First-principles data

Co<sub>2</sub>Ni<sub>2</sub>Cu (R-3m) by LDA (remark: doubtful: it includes the strain energy of another functional's geometry) -> ΔH<sub>f</sub> 0.07 eV/atom
Ga<sub>2</sub>AlN<sub>3</sub> (P6<sub>3</sub>mc), neutral Ga-site vacancy (site 2 of 2), 48-atom host supercell by r2SCAN -> net μ<sub>spin</sub> per cell 3 μ_B, largest on-site spin moment 0.559 μ_B
PdSbSe (P2<sub>1</sub>3) by PBE -> density of states N(E) averaged over approximately E<sub>F</sub> ± 0.4 eV 0.393 states/eV per atom
Ge<sub>2</sub>TeSe (Pmc2<sub>1</sub>), two-dimensional (2D) nanosheet, 3 monolayers by rev-vdW-DF2 -> ⟨d<sub>NN</sub>⟩ 2.631 Å, out-of-plane distance between the outermost atoms 14.42 Å, mean layer spacing 5.827 Å
AlAs, (110)-oriented surface, 18.1 Å slab by PBE (remark: doubtful: it includes the strain energy of another functional's geometry) -> γ<sub>surf</sub> 0.75 J/m2
CsRbPtCl<sub>6</sub> (F-43m) by MACE-MPA-0 (machine-learned potential) -> mixing energy relative to Cs<sub>2</sub>PtCl<sub>6</sub> and Rb<sub>2</sub>PtCl<sub>6</sub> in the Fm-3m structure 2.220 meV/atom
AgSe (F-43m), (110)-oriented surface, 6.2 Å slab by PBE (remark: doubtful: it includes the strain energy of another functional's geometry) -> γ<sub>surf</sub> 0.29 J/m2
Bi<sub>3</sub>SbTe<sub>6</sub> (Cm), two-dimensional (2D) nanosheet, 1-layer-thick film by r²SCAN+D3(BJ) -> ΔH<sub>f</sub> -0.17 eV/atom